Relaxed structures from a DFT study of interstitial He at the C core of the Frank partial of vacancy type in SiC (P63mc)

They can include metastable forms and reference structures, such as a clean host or a free molecule. Learned potentials proposed many of the starting structures, and made any amorphous part.

The defect in the dipole's cell (C360HeSi360), relaxed in r2SCAN:
721
Lattice="15.9459 -19.0004 0.0069 16.0182 19.0004 0.1043 0 0 12.3107" pbc="T T T"
C 17.714 -11.63 0.031
C 15.941 -9.074 0.032
C 14.209 -6.496 0.035
C 5.37 4.889 0.036
Si 21.263 -10.876 0.056
C 21.256 -8.99 0.058
Si 19.477 -8.43 0.053
Si 24.802 -8.042 0.067
C 19.488 -6.543 0.068
Si 15.993 -5.933 0.057
Si 21.242 -5.864 0.074
C 16.047 -4.063 0.087
C 21.261 -3.998 0.09
Si 12.588 -3.363 0.069
Si 17.808 -3.439 0.098
C 17.89 -1.566 0.136
C 12.763 -1.539 0.141
Si 16.151 -0.94 0.138
Si 21.365 -0.913 0.144
C 8.995 2.844 0.124
C 14.292 3.402 0.141
C 19.489 3.421 0.145
Si 10.734 3.74 0.136
Si 21.245 3.991 0.141
Si 16.031 4.053 0.137
C 10.686 5.597 0.109
Si 7.11 5.748 0.077
C 16.008 5.927 0.114
C 21.272 5.851 0.103
Si 12.456 6.369 0.11
Si 17.769 6.572 0.109
C 7.125 7.655 0.071
C 12.468 8.248 0.092
C 17.769 8.465 0.088
Si 10.66 8.677 0.085
Si 15.993 9.079 0.088
C 10.666 10.559 0.067
Si 11.069 -0.91 0.166
C 11.104 0.887 0.198
C 16.134 0.926 0.169
He 7.34 1.114 0.19
Si 14.398 1.542 0.171
Si 19.54 1.551 0.208
C 21.276 0.916 0.294
Si 9.315 1.007 0.268
C 8.069 -3.426 1.34
C 25.256 0.461 1.349
Si 8.009 -5.282 1.435
C 16.765 -16.746 1.504
C 13.227 -14.039 1.514
Si 15.024 -13.486 1.532
C 9.73 -11.105 1.517
Si 13.286 -10.827 1.54
C 7.951 -8.398 1.494
Si 11.523 -8.162 1.531
C 11.539 -6.285 1.54
C 6.183 -5.678 1.478
C 2.637 -2.887 1.465
Si 4.474 -2.275 1.451
Si 24.233 -1.105 1.539
C 4.423 -0.323 1.517
Si 0.764 0.33 1.462
Si 27.18 0.53 1.489
Si 2.642 2.893 1.521
C 18.605 -14.185 1.552
Si 20.388 -13.487 1.575
C 15.041 -11.57 1.553
C 20.395 -11.567 1.587
Si 18.602 -10.985 1.575
C 18.6 -9.089 1.586
C 13.273 -8.938 1.551
C 23.928 -8.747 1.605
Si 16.833 -8.455 1.577
Si 22.122 -8.302 1.601
C 16.853 -6.567 1.596
C 22.124 -6.435 1.61
Si 18.618 -5.935 1.609
Si 13.355 -5.845 1.576
Si 23.871 -5.711 1.602
C 18.657 -4.063 1.633
C 13.423 -3.998 1.614
C 23.85 -3.891 1.598
Si 15.202 -3.425 1.631
Si 20.406 -3.404 1.637
Si 9.869 -3.067 1.552
Si 25.502 -2.978 1.594
C 29.109 -2.935 1.574
C 30.877 -0.305 1.558
C 6.277 2.403 1.623
C 27.358 2.52 1.573
Si 29.178 3.026 1.593
Si 23.872 3.8 1.578
C 8.02 5.219 1.627
C 23.928 5.645 1.589
Si 25.75 6 1.605
Si 9.771 6.092 1.643
Si 15.123 6.533 1.65
Si 20.413 6.51 1.639
C 9.796 7.976 1.627
Si 7.981 8.376 1.61
C 15.123 8.42 1.63
C 20.418 8.392 1.619
Si 23.993 8.717 1.605
Si 13.329 8.937 1.628
Si 18.657 9.082 1.623
C 13.321 10.837 1.608
C 18.648 10.983 1.607
Si 11.513 11.295 1.604
Si 22.208 11.413 1.6
Si 16.864 11.637 1.605
C 11.499 13.21 1.592
C 16.85 13.561 1.59
Si 13.22 14.086 1.585
Si 18.651 14.187 1.584
Si 14.969 16.755 1.568
C 15.303 -1.561 1.677
C 20.5 -1.544 1.676
C 10.049 -1.232 1.702
Si 13.579 -0.93 1.691
Si 18.742 -0.938 1.681
C 13.575 0.914 1.718
C 18.699 0.927 1.736
Si 11.833 1.488 1.746
Si 16.962 1.56 1.71
Si 8.021 3.314 1.654
C 11.672 3.304 1.684
C 16.894 3.436 1.679
C 22.088 3.36 1.684
Si 13.406 3.98 1.677
Si 18.639 4.056 1.679
C 13.367 5.832 1.652
C 18.638 5.932 1.651
C 7.485 -0.748 1.849
C 8.843 -0.176 1.779
Si 22.166 1.515 1.872
Si 6.099 0.464 2.046
Si 7.238 -2.536 2.752
Si 24.475 1.275 2.834
C 14.027 -16.691 3.026
Si 15.856 -16.093 3.046
Si 8.856 -7.867 3.034
C 8.854 -5.979 3.006
Si 5.334 -4.93 3.009
C 5.377 -2.962 2.972
C 1.645 -0.317 3.013
Si 3.447 0.321 3.035
C 15.904 -14.168 3.07
Si 17.7 -13.543 3.092
Si 12.377 -13.3 3.055
C 17.714 -11.626 3.11
C 12.383 -11.389 3.074
Si 15.94 -10.967 3.097
Si 21.259 -10.872 3.136
Si 10.637 -10.577 3.059
C 15.94 -9.073 3.11
C 21.255 -8.988 3.136
C 10.608 -8.691 3.065
Si 14.184 -8.371 3.097
Si 19.476 -8.428 3.131
Si 24.801 -8.042 3.145
C 14.209 -6.496 3.115
C 19.488 -6.542 3.146
C 24.804 -6.171 3.14
Si 15.992 -5.932 3.136
Si 10.679 -5.594 3.076
Si 26.525 -5.271 3.137
C 10.738 -3.732 3.111
Si 22.998 -3.316 3.135
C 26.496 -3.342 3.131
Si 28.157 -2.336 3.108
C 23.162 -1.42 3.109
C 28.05 -0.272 3.052
Si 29.944 0.356 3.094
C 3.541 2.268 3.072
Si 5.338 3.031 3.126
C 24.692 3.092 3.096
Si 26.537 3.323 3.12
C 5.345 4.947 3.127
C 26.596 5.244 3.142
Si 23.071 6.328 3.138
C 7.123 7.663 3.15
C 23.075 8.201 3.143
C 10.665 10.559 3.145
C 21.309 10.848 3.142
C 15.977 10.982 3.147
Si 14.177 11.55 3.144
Si 19.547 11.596 3.142
C 14.15 13.491 3.127
C 19.543 13.521 3.125
Si 15.931 14.188 3.125
C 15.896 16.116 3.11
Si 17.715 16.755 3.107
Si 21.243 -5.864 3.151
C 16.047 -4.063 3.167
C 21.262 -3.998 3.168
Si 12.571 -3.354 3.153
Si 17.808 -3.438 3.177
C 17.887 -1.565 3.215
C 12.715 -1.526 3.228
Si 16.148 -0.939 3.219
Si 21.366 -0.913 3.221
C 16.128 0.927 3.247
C 8.957 2.836 3.2
C 14.291 3.403 3.218
C 19.49 3.422 3.223
Si 10.717 3.727 3.213
Si 21.246 3.991 3.218
Si 16.03 4.054 3.214
C 10.678 5.59 3.186
Si 7.105 5.762 3.158
C 16.008 5.927 3.191
C 21.272 5.851 3.18
Si 12.452 6.366 3.187
Si 17.768 6.572 3.186
C 12.466 8.246 3.17
C 17.769 8.465 3.165
Si 10.659 8.677 3.163
Si 21.322 8.958 3.154
Si 15.992 9.078 3.165
Si 11.003 -0.9 3.255
C 11.012 0.892 3.288
Si 9.179 0.968 3.345
Si 14.39 1.543 3.251
Si 19.542 1.552 3.285
C 21.278 0.916 3.371
C 8.013 -3.317 4.417
Si 6.054 0.456 4.405
C 25.256 0.461 4.427
Si 7.985 -5.228 4.51
C 2.622 -2.895 4.537
Si 4.446 -2.278 4.526
C 16.752 -16.745 4.589
C 18.598 -14.178 4.636
C 13.226 -14.039 4.592
Si 15.023 -13.486 4.611
C 15.04 -11.569 4.631
C 9.729 -11.104 4.595
Si 13.285 -10.826 4.618
C 13.271 -8.936 4.629
C 7.947 -8.395 4.572
Si 11.521 -8.157 4.609
C 11.536 -6.278 4.618
C 6.176 -5.668 4.553
Si 9.83 -3.029 4.64
Si 24.234 -1.105 4.617
C 4.325 -0.335 4.574
C 30.861 -0.307 4.645
Si 0.737 0.33 4.556
Si 27.179 0.53 4.568
Si 2.625 2.901 4.609
Si 14.963 16.753 4.648
Si 20.378 -13.469 4.67
C 20.391 -11.556 4.675
Si 18.599 -10.98 4.657
C 18.599 -9.085 4.665
C 23.927 -8.746 4.684
Si 16.832 -8.453 4.655
Si 22.122 -8.301 4.68
C 16.854 -6.567 4.673
C 22.124 -6.434 4.688
Si 18.618 -5.935 4.687
Si 13.353 -5.841 4.654
Si 23.871 -5.711 4.68
C 18.659 -4.063 4.71
C 13.417 -3.993 4.691
C 23.85 -3.891 4.676
Si 15.198 -3.423 4.708
Si 20.407 -3.404 4.714
Si 25.503 -2.978 4.672
C 29.106 -2.937 4.653
C 6.263 2.421 4.666
C 27.357 2.519 4.652
Si 29.177 3.026 4.672
Si 8.006 3.311 4.723
Si 23.873 3.799 4.655
C 8.017 5.22 4.704
C 23.929 5.644 4.666
C 13.366 5.832 4.729
C 18.638 5.932 4.728
Si 25.75 6 4.683
Si 9.769 6.091 4.72
Si 15.122 6.532 4.726
Si 20.413 6.51 4.717
C 9.795 7.976 4.704
Si 7.981 8.377 4.69
C 15.122 8.419 4.708
C 20.417 8.392 4.696
Si 23.993 8.719 4.683
Si 13.329 8.936 4.705
Si 18.656 9.081 4.7
C 13.321 10.837 4.686
C 18.646 10.981 4.683
Si 11.513 11.294 4.681
Si 22.208 11.418 4.677
Si 16.861 11.635 4.683
C 11.498 13.21 4.67
C 16.845 13.557 4.666
Si 13.219 14.084 4.663
Si 18.643 14.181 4.661
C 15.291 -1.558 4.752
C 20.502 -1.543 4.753
C 9.953 -1.195 4.818
Si 13.562 -0.926 4.766
Si 18.744 -0.937 4.757
C 13.555 0.918 4.788
C 18.7 0.928 4.812
Si 11.804 1.486 4.818
Si 16.963 1.561 4.785
C 11.668 3.304 4.756
C 16.895 3.437 4.756
C 22.088 3.36 4.762
Si 13.402 3.979 4.751
Si 18.64 4.056 4.756
Si 22.167 1.515 4.949
C 8.732 -0.081 4.985
C 7.252 -0.54 5.477
Si 7.175 -2.489 5.898
Si 24.475 1.275 5.912
C 14.024 -16.692 6.107
Si 15.852 -16.092 6.129
Si 12.376 -13.299 6.133
Si 10.635 -10.575 6.136
C 10.604 -8.686 6.14
Si 8.851 -7.855 6.107
C 8.844 -5.955 6.074
Si 10.673 -5.583 6.149
Si 5.322 -4.938 6.087
C 5.347 -2.987 6.051
C 1.654 -0.317 6.097
C 28.047 -0.272 6.133
Si 3.47 0.321 6.101
C 3.542 2.263 6.145
C 15.901 -14.167 6.151
Si 17.697 -13.542 6.174
C 17.712 -11.625 6.19
C 12.382 -11.387 6.152
Si 15.939 -10.966 6.176
Si 21.26 -10.87 6.218
C 15.939 -9.073 6.187
C 21.256 -8.986 6.216
Si 14.184 -8.371 6.174
Si 19.476 -8.428 6.209
Si 24.802 -8.042 6.223
C 14.21 -6.495 6.19
C 19.489 -6.542 6.223
C 24.804 -6.171 6.219
Si 15.993 -5.932 6.212
Si 21.243 -5.863 6.229
Si 26.525 -5.271 6.215
C 16.048 -4.062 6.241
C 21.262 -3.998 6.245
C 10.725 -3.718 6.184
Si 12.564 -3.347 6.228
Si 22.999 -3.316 6.213
C 26.495 -3.342 6.209
Si 28.156 -2.337 6.187
C 23.163 -1.42 6.187
Si 29.939 0.355 6.179
Si 5.35 2.988 6.186
C 24.692 3.092 6.174
Si 26.537 3.323 6.199
C 5.35 4.926 6.205
C 26.596 5.244 6.22
Si 7.105 5.756 6.237
Si 23.071 6.328 6.216
C 7.123 7.66 6.229
C 12.467 8.247 6.248
C 23.074 8.2 6.22
C 17.768 8.465 6.243
Si 10.659 8.677 6.24
Si 21.322 8.959 6.231
Si 15.992 9.077 6.243
C 10.665 10.559 6.223
C 21.308 10.85 6.218
C 15.977 10.981 6.225
Si 14.177 11.549 6.221
Si 19.543 11.592 6.219
C 14.149 13.491 6.205
C 19.535 13.514 6.202
Si 15.93 14.187 6.203
C 15.897 16.116 6.189
Si 17.716 16.756 6.187
Si 17.808 -3.438 6.253
C 17.887 -1.565 6.289
C 12.7 -1.52 6.303
Si 10.984 -0.888 6.337
Si 16.148 -0.938 6.29
Si 21.367 -0.913 6.299
C 16.127 0.928 6.318
Si 14.388 1.544 6.319
C 8.97 2.854 6.27
C 14.291 3.404 6.292
C 19.491 3.422 6.3
Si 10.723 3.733 6.287
Si 21.246 3.991 6.296
Si 16.03 4.054 6.29
C 10.682 5.594 6.263
C 16.008 5.928 6.268
C 21.272 5.851 6.258
Si 12.453 6.367 6.264
Si 17.768 6.572 6.263
C 11.026 0.902 6.385
C 21.278 0.916 6.448
Si 19.543 1.552 6.362
Si 9.204 1.005 6.456
Si 6.291 0.274 7.375
C 8.008 -3.315 7.509
C 25.255 0.462 7.506
C 7.947 -8.394 7.645
C 6.174 -5.671 7.63
Si 7.982 -5.225 7.591
C 2.63 -2.895 7.618
Si 4.461 -2.297 7.596
C 4.456 -0.341 7.571
Si 0.754 0.329 7.635
Si 27.178 0.53 7.647
C 16.758 -16.746 7.668
C 18.601 -14.184 7.714
C 13.225 -14.038 7.671
Si 15.022 -13.485 7.69
Si 20.386 -13.486 7.745
C 15.039 -11.569 7.709
C 9.728 -11.104 7.671
Si 18.601 -10.984 7.735
Si 13.284 -10.826 7.695
C 18.6 -9.088 7.742
C 13.271 -8.936 7.705
Si 16.833 -8.454 7.732
Si 11.521 -8.158 7.683
C 16.855 -6.567 7.749
C 11.537 -6.279 7.687
Si 13.354 -5.842 7.726
Si 9.83 -3.03 7.724
C 29.109 -2.936 7.731
Si 24.233 -1.105 7.695
C 30.87 -0.306 7.726
C 6.32 2.317 7.678
C 27.356 2.519 7.731
Si 2.635 2.895 7.681
Si 23.872 3.799 7.733
C 23.928 5.644 7.744
C 11.499 13.21 7.748
C 16.846 13.558 7.744
Si 13.22 14.085 7.742
Si 18.645 14.179 7.74
Si 14.968 16.754 7.728
C 20.393 -11.566 7.754
C 23.928 -8.747 7.762
Si 22.123 -8.301 7.758
C 22.124 -6.434 7.766
Si 18.619 -5.935 7.764
Si 23.871 -5.711 7.758
C 18.659 -4.063 7.786
C 13.42 -3.994 7.76
C 23.85 -3.891 7.754
Si 15.201 -3.423 7.781
Si 20.407 -3.403 7.791
Si 25.502 -2.978 7.751
C 15.299 -1.559 7.823
C 20.502 -1.543 7.83
Si 13.573 -0.925 7.834
Si 18.744 -0.937 7.832
Si 29.176 3.027 7.752
Si 8.026 3.303 7.79
C 11.676 3.31 7.832
C 16.894 3.437 7.832
C 22.088 3.36 7.84
Si 13.408 3.983 7.828
Si 18.64 4.056 7.833
C 8.022 5.214 7.782
C 13.369 5.835 7.807
C 18.638 5.932 7.806
Si 25.749 6 7.76
Si 9.772 6.09 7.796
Si 15.124 6.534 7.804
Si 20.413 6.51 7.794
C 9.796 7.975 7.782
Si 7.982 8.375 7.768
C 15.124 8.42 7.786
C 20.417 8.393 7.773
Si 23.992 8.719 7.758
Si 13.33 8.937 7.783
Si 18.656 9.08 7.778
C 13.322 10.837 7.764
C 18.646 10.98 7.762
Si 11.513 11.295 7.759
Si 22.208 11.418 7.754
Si 16.862 11.635 7.761
C 9.969 -1.199 7.912
C 13.575 0.919 7.863
C 18.7 0.927 7.887
Si 11.833 1.494 7.895
Si 16.964 1.561 7.858
Si 22.166 1.515 8.028
C 8.765 -0.104 8.122
C 7.308 -0.584 8.64
Si 7.206 -2.523 9.031
Si 24.473 1.275 8.99
C 8.852 -5.974 9.143
C 5.362 -2.994 9.136
Si 3.554 0.317 9.148
C 14.028 -16.691 9.185
Si 15.857 -16.093 9.206
C 15.903 -14.168 9.229
Si 12.375 -13.299 9.211
C 12.382 -11.388 9.229
Si 10.636 -10.577 9.213
C 10.607 -8.69 9.216
Si 14.185 -8.372 9.25
Si 8.855 -7.864 9.181
Si 10.68 -5.594 9.222
Si 5.328 -4.943 9.168
C 1.71 -0.318 9.158
C 28.051 -0.271 9.211
C 3.571 2.249 9.21
Si 5.385 2.926 9.234
Si 17.7 -13.546 9.25
C 17.713 -11.629 9.267
Si 15.939 -10.967 9.253
Si 21.263 -10.875 9.294
C 15.941 -9.074 9.265
C 21.257 -8.99 9.293
Si 19.477 -8.43 9.286
Si 24.802 -8.042 9.301
C 14.211 -6.496 9.265
C 19.489 -6.543 9.301
C 24.805 -6.171 9.296
Si 15.994 -5.933 9.288
Si 21.243 -5.863 9.307
Si 26.526 -5.271 9.293
C 16.049 -4.063 9.316
C 21.261 -3.998 9.323
C 10.744 -3.735 9.251
Si 12.578 -3.355 9.3
Si 17.809 -3.438 9.329
Si 22.998 -3.316 9.291
C 26.496 -3.341 9.287
Si 28.158 -2.335 9.265
C 23.161 -1.42 9.265
Si 29.947 0.356 9.257
C 8.987 2.85 9.349
C 24.691 3.092 9.252
Si 26.536 3.323 9.276
C 5.371 4.885 9.267
C 26.595 5.244 9.297
C 10.685 5.596 9.341
Si 7.111 5.747 9.311
C 16.009 5.928 9.346
C 21.272 5.851 9.335
Si 23.071 6.328 9.293
Si 12.457 6.369 9.342
Si 17.769 6.573 9.342
C 7.125 7.654 9.305
C 12.468 8.248 9.325
C 23.075 8.2 9.296
C 17.769 8.466 9.321
Si 10.66 8.677 9.318
Si 21.322 8.958 9.308
Si 15.993 9.078 9.321
C 10.666 10.559 9.301
C 21.309 10.848 9.296
C 15.978 10.982 9.304
Si 14.178 11.551 9.299
Si 19.544 11.592 9.298
C 14.152 13.493 9.283
C 19.539 13.513 9.281
Si 15.935 14.19 9.282
C 15.906 16.12 9.267
Si 17.733 16.755 9.266
C 17.891 -1.566 9.365
C 12.737 -1.529 9.372
Si 11.036 -0.895 9.405
Si 16.154 -0.939 9.364
Si 21.365 -0.913 9.376
C 16.137 0.927 9.394
Si 14.403 1.544 9.394
Si 19.54 1.551 9.439
C 14.294 3.404 9.37
C 19.489 3.422 9.378
Si 10.736 3.738 9.366
Si 21.245 3.991 9.373
Si 16.032 4.055 9.368
C 11.073 0.899 9.457
C 21.276 0.916 9.526
Si 9.268 1.012 9.539
Si 6.331 0.243 10.478
C 8.05 -3.386 10.594
C 25.255 0.462 10.583
C 16.773 -16.747 10.74
C 13.225 -14.038 10.748
C 9.729 -11.105 10.749
C 7.949 -8.399 10.722
C 6.182 -5.677 10.71
Si 8.002 -5.26 10.669
C 2.642 -2.893 10.698
Si 4.483 -2.302 10.681
C 4.5 -0.351 10.661
Si 0.787 0.329 10.704
Si 27.178 0.53 10.724
C 18.608 -14.192 10.786
Si 15.023 -13.486 10.766
Si 20.397 -13.506 10.812
C 15.04 -11.569 10.786
C 20.398 -11.579 10.824
Si 18.605 -10.989 10.81
Si 13.285 -10.827 10.773
C 18.602 -9.091 10.819
C 13.274 -8.938 10.782
C 23.928 -8.748 10.839
Si 16.834 -8.456 10.81
Si 22.123 -8.301 10.835
Si 11.523 -8.162 10.76
C 16.854 -6.568 10.827
C 22.124 -6.435 10.844
C 11.541 -6.286 10.764
Si 18.618 -5.935 10.841
Si 13.357 -5.846 10.803
Si 23.871 -5.71 10.835
C 13.427 -3.999 10.837
C 23.85 -3.89 10.831
Si 9.865 -3.067 10.794
Si 25.502 -2.978 10.828
C 29.112 -2.934 10.808
Si 24.233 -1.104 10.772
C 30.889 -0.304 10.798
C 6.336 2.303 10.766
C 27.357 2.52 10.807
Si 2.652 2.887 10.753
Si 29.177 3.027 10.828
Si 23.872 3.8 10.811
C 23.928 5.645 10.822
Si 25.749 6 10.838
Si 7.982 8.373 10.844
Si 23.993 8.716 10.836
C 13.322 10.838 10.842
C 18.647 10.981 10.841
Si 11.514 11.295 10.837
Si 22.209 11.414 10.833
Si 16.864 11.637 10.839
C 11.5 13.211 10.825
C 16.85 13.56 10.823
Si 13.222 14.087 10.819
Si 18.651 14.181 10.819
Si 14.974 16.757 10.804
C 18.658 -4.063 10.865
Si 15.206 -3.426 10.859
Si 20.406 -3.404 10.869
C 15.312 -1.562 10.9
C 20.501 -1.544 10.909
Si 13.591 -0.929 10.911
Si 18.743 -0.938 10.912
C 13.598 0.916 10.939
Si 16.963 1.559 10.94
Si 8.039 3.303 10.87
C 11.681 3.311 10.913
C 16.894 3.436 10.911
C 22.087 3.36 10.917
Si 13.412 3.985 10.908
Si 18.639 4.056 10.912
C 8.025 5.212 10.86
C 13.371 5.836 10.885
C 18.638 5.932 10.884
Si 9.775 6.091 10.875
Si 15.125 6.534 10.882
Si 20.413 6.51 10.872
C 9.797 7.975 10.86
C 15.124 8.421 10.863
C 20.418 8.392 10.851
Si 13.33 8.938 10.861
Si 18.657 9.081 10.856
C 10.065 -1.24 10.965
C 18.7 0.927 10.968
Si 11.867 1.498 10.967
C 8.853 -0.224 11.129
Si 22.165 1.515 11.105
C 7.527 -0.782 11.427
Si 7.259 -2.533 12.097
Si 24.474 1.275 12.067
C 8.863 -5.995 12.225
Si 5.339 -4.932 12.247
C 5.387 -2.973 12.219
C 1.725 -0.315 12.238
Si 3.583 0.325 12.249
C 14.03 -16.691 12.258
Si 15.861 -16.093 12.278
C 15.905 -14.168 12.303
Si 17.703 -13.547 12.323
Si 12.376 -13.3 12.288
C 12.383 -11.39 12.307
Si 15.94 -10.968 12.33
Si 10.638 -10.579 12.291
C 10.611 -8.694 12.295
Si 14.184 -8.372 12.329
Si 8.86 -7.876 12.26
Si 10.687 -5.606 12.303
C 10.759 -3.751 12.334
Si 28.159 -2.335 12.341
C 23.161 -1.42 12.343
C 28.053 -0.271 12.285
Si 29.95 0.356 12.327
C 3.575 2.252 12.292
Si 5.382 2.928 12.334
C 24.691 3.092 12.33
C 15.908 16.122 12.344
Si 17.737 16.759 12.342
C 24.805 -6.171 12.373
Si 26.526 -5.271 12.37
Si 22.997 -3.316 12.369
C 26.497 -3.341 12.364
Si 26.536 3.323 12.353
C 26.596 5.244 12.375
Si 23.071 6.328 12.371
C 23.076 8.2 12.375
Si 21.323 8.957 12.386
C 21.309 10.846 12.375
C 15.978 10.983 12.381
Si 14.178 11.551 12.377
Si 19.548 11.595 12.376
C 14.153 13.494 12.361
C 19.547 13.52 12.36
Si 15.936 14.191 12.359
